We ran r²SCAN on an O atom (bonded to 3 In and 1 Ga; 3.82 Å from the defect) at an O vacancy holding two H (charge +2; as one H on metal and a hydroxyl; the missing O was bonded to 1 In and 2 Ga; nearest metals Ga at 2.0 Å, Ga at 2.1 Å, In at 2.4 Å, In at 3.0 Å and Ga at 3.7 Å) in amorphous indium gallium oxide with an atomic In:Ga ratio of 2:1 (remark: not checked against measurements; a learned potential made the glass; without the cell's charged background, about 0.2 eV higher per unit of positive charge; with the core hole its sign may differ) and found that its initial-state chemical shift of the O 1s binding energy from its mean in the defect-free film is 0.26 eV and its initial-state O 1s core-level shift (CLS) from the same atom's binding energy in the pristine structure is -0.05 eV.